DFT results

SOGGA predicts that Ta2Mo4C5 [P1] (remark: doubtful: it includes the strain energy of another functional's geometry) has an E_mix (ref. Mo₆C₅ and Ta₆C₅, both C2/m) of -8.497 meV/atom.